Simulation summary

Formula  Case  Method  Remark  Result
tetragonal GeO2  substitutional Ir impurity at the Ge site, charge 0, spin 1/2, about D2h symmetry, nucleus: Ir with 6 O at 1.94 to 1.97 Å, part of the defect and with the most spin  DD-PBE0 on HSE06 geometries  transition-metal guests' couplings missed their lab check; much of the isotropic part may be the PAW potential's error; the PAW potential made test molecules' isotropic parts too large; the orbital term is left out, and may be large; the isotropic part lacks core polarization  isotropic ¹⁹³Ir hyperfine coupling a -82.3 MHz
ferroelectric orthorhombic HfO2  vacancy on the O sublattice adjacent to a substitutional Si impurity at the Hf site, charge +1, spin 1/2, on the O site with 4 Hf at a mean 2.18 Å, about C1 symmetry, nucleus: O with 4 Hf at 2.12 to 2.32 Å, 4.11 Å from the atom with the most spin  r2SCAN on HSE06 geometries  the electron may be partly the host's own; in a test radical the isotropic part was over 25% off the all-electron value  isotropic ¹⁷O hyperfine coupling a -9.34 MHz; axial ¹⁷O hyperfine coupling b (A∥ = a + 2b) -3.16 MHz